DFT results

When Sn2GeTe3 [P-3m1] (+1% uniaxial strain along [0001]) is calculated with GGA-PBE, the lattice constant a is 4.400 angstrom, the c is 11.03 angstrom, the crystallographic density D_x is 6.222 g/cm^3, the average nearest-neighbor distance ⟨d_NN⟩ is 3.111 angstrom, the shortest Te nearest-neighbour distance is 3.037 angstrom and the maximum first-shell bond length around tellurium is 3.191 angstrom. We ran MACE-MPA-0 (machine-learned potential) on Y2RhZn [P4/mmm] and found that its mean atomic volume is 21.5 Å³ per atom. We ran GGA-PBEsol on WTa [P21/m, no. 11] and found that its average Ta-site bond length (8 nearest neighbors) is 2.785 angstrom. When NiTi (Pm-3m) is measured, the formation enthalpy is -15.9 kcal/mol, or -0.345 eV/atom (CsCl type, 298 K). When B2 NiTi [Pm-3m, no. 221] is calculated with GGA-PBEsol, the E_form is -0.36 eV/atom.